With r2SCAN, we obtain for Cd3InGaGeO8 [Cm] a mean electron effective mass of 0.21 m_e.
Calculations on HfSnSi2O8 [Fmm2] with TPSS yield a mean electron effective mass of 1.09 m_e.
Calculations on a sheet of Zr2SnPtS8 [C2/m] (1 layer) with PBE+D3(BJ) yield a mean electron effective mass of 0.43 m_e.
Calculations on monoclinic ordered Mg0.5Zn0.5I2 [P2/m, monoclinic] with r2SCAN+D3(BJ) yield a mean electron effective mass of 0.52 m_e.
With LAK, we obtain for trigonal ordered HfSe1.5S0.5 [P-3m1, trigonal] a mean electron effective mass of 0.47 m_e.
Calculations on triclinic Ga5AlAs4Sb2 [P1, triclinic] with WC (remark: doubtful: the gap is so narrow that the bands may be inverted) yield a mean electron effective mass of 0.02 m_e.
With PBE, we obtain for a sheet of monoclinic BiPTa2O4S4 [Cm, monoclinic] (thickness of 2 layers) a mean electron effective mass of 0.66 m_e.
Calculations on tetragonal ordered HfSn0.5Si0.5O4 [I-4m2, tetragonal] with SCAN yield a mean electron effective mass of 0.55 m_e.
Calculations on monoclinic CdMg2C3N6 [C2/m, monoclinic] with r2SCAN yield a mean electron effective mass of 1.04 m_e.
With PBEsol, we obtain for rhombohedral ZnSiCS [R3m, rhombohedral] a mean electron effective mass of 0.32 m_e.
Calculations on a sheet of Sn3Ge5S4Se4 [Pm] (1 layer) with r2SCAN+rVV10 yield a mean electron effective mass of 0.29 m_e.
With PBE, we obtain for monoclinic Sc3BiSe2Te4 [Pm, monoclinic] (remark: doubtful) a mean electron effective mass of 0.98 m_e.
With PBE, we obtain for rhombohedral LuYO3 [R3c, rhombohedral] a mean electron effective mass of 0.44 m_e.
With r2SCAN, we obtain for monoclinic ordered Hf0.8Zr0.2Se2 [C2/m, monoclinic] (remark: doubtful) a mean electron effective mass of 0.50 m_e.
Calculations on rhombohedral In3ScO6 [R3, rhombohedral] with PBEsol yield a mean electron effective mass of 0.26 m_e.
Calculations on monoclinic Ga3In3As2P4 [Cm, monoclinic] with r2SCAN yield a mean electron effective mass of 0.08 m_e.
Calculations on monoclinic SeS2 [C2, monoclinic] with PBE+D3(BJ) yield a mean electron effective mass of 0.32 m_e.
With PBEsol, we obtain for RbKAl2F8 [Cmmm] a mean electron effective mass of 0.51 m_e.
With GLLB-SC, we obtain for monoclinic HgMg5SSe5 [Cm, monoclinic] a mean electron effective mass of 0.23 m_e.
Calculations on Ca2OsH6 [Fm-3m] with PBE yield a mean electron effective mass of 0.73 m_e.
Calculations on tetragonal LaSi2NbO8 [I-4m2, tetragonal] with PBEsol (remark: doubtful) yield a mean electron effective mass of 3.46 m_e.
Calculations on a sheet of trigonal PtS2 [P-3m1, trigonal] (layer count 1) with rev-vdW-DF2 yield a mean electron effective mass of 0.38 m_e.
With PBE+D3(BJ), we obtain for tetragonal SnZrHf2O8 [I-42m, tetragonal] a mean electron effective mass of 0.86 m_e.
Calculations on a sheet of Ga4Al2Se3S3 with r2SCAN (remark: doubtful) yield a mean electron effective mass of 0.53 m_e.
Calculations on monoclinic Al2BeO4 [P21/m, monoclinic] with PBEsol yield a mean electron effective mass of 0.43 m_e.
Calculations on a sheet of Sn2SSe [Amm2] (2 layers) with LDA yield a mean electron effective mass of 0.11 m_e.
With PBE, we obtain for triclinic ordered AgAl0.5In0.5Cl4 [P-1, triclinic] a mean electron effective mass of 0.58 m_e.
Calculations on monoclinic NbVO5 [P2/m, monoclinic] with PBEsol yield a mean electron effective mass of 1.23 m_e.
With PBEsol, we obtain for cubic PbZrSr2O6 [Fm-3m, cubic] a mean electron effective mass of 0.38 m_e.
Calculations on rhombohedral ordered ScAl1.5In1.5O6 [R3, rhombohedral] with PBE yield a mean electron effective mass of 0.35 m_e.
With rSCAN, we obtain for a sheet of PbI2 [Cmce] (1 layer) a mean electron effective mass of 0.28 m_e.
With PBE, we obtain for tetragonal ordered Cs0.25Rb0.75Cl0.5Br0.5 [I4/mmm, tetragonal] a mean electron effective mass of 0.41 m_e.